First-principles data

According to GGA-PBEsol, BaRuO3 (P63mc) (+1.5% biaxial strain in the (10-10) plane) has a density of states within about 0.2 eV of the Fermi level of 0.651 states/eV per atom, an energy relative to the unstrained cell of 3.255 meV/atom and a mean in-plane stress, positive in tension of 2.737 GPa.

According to HSE06 hybrid DFT, In5Sn3 (P4/mmm, No. 123) (remark: doubtful: it relaxed to a cell whose proportions differ from the given one's by over 8%) has a density of states within about 0.2 eV of the Fermi level of 0.365 states/eV per atom, an elastic constant C11 of 37.43 GPa, an elastic constant C12 of 42.97 GPa, an elastic constant C13 of 52.23 GPa, an elastic constant C33 of 24.24 GPa and an elastic constant C44 of 6.04 GPa.

At the GGA-PBEsol level, CScTeY (P6_3mc, No. 186) (on the lattice of YScCSe) shows a density of states within about 0.2 eV of the Fermi level of 0.213 states/eV per atom, a shear modulus (Hill average) of 78.73 GPa, a Young's modulus (Hill average) of 200.9 GPa, an elastic constant C11 of 218.6 GPa, an elastic constant C12 of 92.10 GPa and an elastic constant C13 of 120.4 GPa.

According to rev-vdW-DF2, S2Se2SnV (P-3m1, No. 164) has a density of states within about 0.2 eV of the Fermi level of 0.292 states/eV per atom, a spin polarisation near the Fermi level of 69.94 % and a largest spin moment on one atom of 1.145 μB.

According to r2SCAN meta-GGA, CaRhCoP2 (I-4m2) (-0.75% biaxial strain in the (100) plane) has a density of states within about 0.2 eV of the Fermi level of 0.443 states/eV per atom, a spin polarisation near the Fermi level of 25.68 % and a largest spin moment on one atom of 0.957 μB.

At the TASK level, CaSe4Sr (C2/m, No. 12) shows a density of states within about 0.2 eV of the Fermi level of 0.411 states/eV per atom.

According to HSE06 hybrid DFT, GeMoO2 (P3m1, No. 156) has a density of states within about 0.2 eV of the Fermi level of 0.262 states/eV per atom and a mean Fermi velocity of 6.894 10⁵ m/s.

At the MS0 level, Ag5Pd4 (C2/m, No. 12) (+1.5% biaxial strain in the (001) plane, other dimensions held) shows a density of states within about 0.2 eV of the Fermi level of 0.391 states/eV per atom.